AgAuC2N2S2 in Cc | r2SCAN | mean distance from Ag to its nearest neighbour 2.088 Å | mean distance from Au to its nearest neighbour 2.001 Å
CaPd2In7 in I4/mmm, neutral missing palladium atom, 30 atoms per supercell | r2SCAN | density of states within about 0.4 eV of the Fermi level 0.372 states/eV per atom
VMnCoSi (110) in F-43m, 4.0 Å thick film | PBEsol (remark: doubtful) | density of states within about 0.2 eV of the Fermi level 0.873 states/eV per atom | spin polarisation near the Fermi level -29.57 % | largest spin moment on one atom 1.224 μB
CaZr4Zn5 in P4/mmm, (101) surface, 9.9 Å film | GAM | density of states within about 0.2 eV of the Fermi level 1.026 states/eV per atom